Computed values

zinc-blende SiGe / GFN1-xTB (tight binding) / volume per atom 23.1 Å^3/atom
Hf1 O6 Pb2 Zr1 in #99, +2% biaxial strain in the (100) plane / mBJ / calculated band gap 3.15 eV
KHgSb in P63mc / PET-OMAD-S (machine-learned potential) / volume per atom 38.2 Å^3/atom
Ba1 Hf1 O6 Sr1 Zr1 in #216, +1% biaxial strain in the (001) plane / SevenNet-l3i5 (machine-learned potential) / ΔE vs. the undeformed cell 3.147 meV per atom / average in-plane stress (σ$_{xx}$ + σ$_{yy}$)/2 (tensile > 0) 3.337 GPa